DFT results

TlCuOF (space group Ima2) was studied in DFT (r2SCAN), where its net moment equals 0.00 μB/atom.

LiGaS2 (space group Pna2_1) was studied in DFT (r2SCAN), where its net moment equals 0.00 μB/atom.

RbKCu2Se4 (space group P4/m) was studied in DFT (r2SCAN), where its net moment equals 0.00 μB/atom.

BaBe4O5 (space group C2) was studied in r2SCANh, where its net moment equals 0.00 μB/atom.

Within r2SCAN+rVV10, CrTiO3 (space group R32) is found to have a net moment of 0.40 μB/atom.

Within r2SCANh, ramsdellite TiO2 (space group Pnma) is found to have a net moment of 0.00 μB/atom.

Li7N2F (space group R-3m) was studied in DFT (r2SCAN), where its net moment equals 0.00 μB/atom.

Within r2SCANh, Ba3ZnTa2O9 (space group Immm) is found to have a net moment of 0.00 μB/atom.